Computed values

| crystal | method | remark | result |
|---|---|---|---|
| tungsten (110)–niobium nitride (001) interface | r²SCAN+rVV10 | - | ideal work of separation 3.48 J m⁻²; adhesion work (no more than twice the surface energy of the metal) 3.48 J m⁻²; wetting angle 96.4 °; interfacial separation 2.13 Å |
| Fm-3m palladium (111)/Fm-3m rhodium (111) interface | r²SCAN+rVV10 | - | ideal work of separation 4.34 J m⁻²; shortest nearest-neighbour distance across the interface 2.71 Å; ΔΦ (Pd relative to Rh) 0.168 eV |
| Fm-3m LiBr(100) on Fm-3m K2Se(111) | r²SCAN+rVV10 | - | ideal work of separation 0.163 J m⁻²; shortest nearest-neighbour distance across the interface 3.38 Å; potential step due to the interface dipole 0.110 eV |
| F-43m cadmium sulfide (110)/Pnma strontium zirconate (001) interface | r²SCAN+rVV10 | - | ideal work of separation 1.17 J m⁻²; shortest nearest-neighbour distance across the interface 2.32 Å; potential step due to the interface dipole 0.940 eV |
| Fm-3m RbF(100) on P21/c La2Si2O7(001) | r²SCAN+rVV10 | - | ideal work of separation 0.630 J m⁻²; shortest nearest-neighbour distance across the interface 2.29 Å; potential step due to the interface dipole -0.878 eV |
| F-43m indium phosphide (110)/P-43m copper niobium selenide (110) interface | r²SCAN+rVV10 | - | ideal work of separation 0.853 J m⁻²; shortest nearest-neighbour distance across the interface 2.19 Å; potential step due to the interface dipole 0.159 eV |
| Ia-3 In2O3(110) on Fm-3m HfO2(110) | r²SCAN+rVV10 | - | ideal work of separation 3.03 J m⁻²; shortest nearest-neighbour distance across the interface 2.09 Å; potential step due to the interface dipole -0.0959 eV |
| R-3m PtCoO2 (0001)/Pm-3n Nb3Au (110) interface, lattice match 2 | r²SCAN+rVV10 | - | ideal work of separation 6.77 J m⁻²; shortest nearest-neighbour distance across the interface 2.51 Å; ΔΦ (PtCoO2 relative to Nb3Au) 0.969 eV |
| F-43m zinc sulfide (110)/Ibam silicon disulfide (010) interface | r²SCAN+rVV10 | - | ideal work of separation 0.157 J m⁻²; shortest nearest-neighbour distance across the interface 3.49 Å; potential step due to the interface dipole 0.0844 eV |
| Fm-3m thorium (111)/P63/mmc copper(II) sulfide (0001) interface | r²SCAN+rVV10 | - | ideal work of separation 3.91 J m⁻²; shortest nearest-neighbour distance across the interface 2.73 Å; ΔΦ (Th relative to CuS) -0.161 eV |
| Fd-3m TiW (110) [bcc (110)]/Fm-3m potassium bromide (100) interface, lattice match 2 | r²SCAN+rVV10 | this method failed a lab check: work of separation | ideal work of separation 0.460 J m⁻² |
| P213 PtAl (100)/Fm-3m calcium oxide (100) interface | r²SCAN+rVV10 | this method failed a lab check: work of separation | ideal work of separation 1.61 J m⁻² |
| Fm-3m lithium chloride (100)/Pnnm iron diselenide (101) interface, lattice match 2 | r²SCAN+rVV10 | - | ideal work of separation 0.238 J m⁻²; shortest nearest-neighbour distance across the interface 3.14 Å; potential step due to the interface dipole -0.166 eV |
| Fm-3m sodium bromide (100)/F-43m cadmium telluride (100) interface | r²SCAN+rVV10 | - | ideal work of separation 0.222 J m⁻²; shortest nearest-neighbour distance across the interface 3.00 Å; potential step due to the interface dipole -0.514 eV |
| P63/mmc magnesium (0001)/P63/mmc Ti2AlN (0001) interface | r²SCAN+rVV10 | - | ideal work of separation 2.66 J m⁻²; shortest nearest-neighbour distance across the interface 2.77 Å; ΔΦ (Mg relative to Ti2AlN) -1.03 eV |
| I41/a calcium molybdate (001)/P42/nmc zirconia (100) interface, lattice match 2 | r²SCAN+rVV10 | - | ideal work of separation 0.884 J m⁻²; shortest nearest-neighbour distance across the interface 2.22 Å; potential step due to the interface dipole 0.641 eV |